Calculated properties

When Rh(hfac)(CO)2 adsorbed on Rh(111) precovered with 11.4 Al per nm² (1.57 nm² cell, hfac: hexafluoroacetylacetonate) is calculated with r2SCAN+rVV10//rev-vdW-DF2 (remark: the same calculation in rev-vdW-DF2 missed its lab check on clean surfaces; the surface itself rearranges; it may split as it lands; the layer has a lower arrangement that the search missed; the search may have missed a lower arrangement of the layer; the slab's lower magnetic state isn't used; it binds differently on the clean surface), the change in adsorption energy from the clean surface (positive if weaker) is -1.81 eV.